Simulation summary

1. YAlCO (R-3m), N substituting for C, substituted fraction x = 1/8: r2SCAN+D3(BJ) (remark: doubtful) substitution energy -1.9 eV
2. pyrochlore indium disilicate, As substituting for O (4-fold site), substituted fraction x = 1/28: DFT-PBEsol substitution energy 8.7 eV